DFT results

When Na on Hf's site in HfZrO4 (space group P-1) (an ordered alloy) is calculated with r2SCAN (remark: this charge state isn't settled), the closest sodium–oxygen distance, charge state -3 is 2.19 Å and the off-centre displacement of the Na atom at charge -3 is 0.07 Å. We ran HSE06 on interstitial Na in α-Ga2O3 and found that its closest sodium–oxygen distance, charge state +1 is 2.10 Å.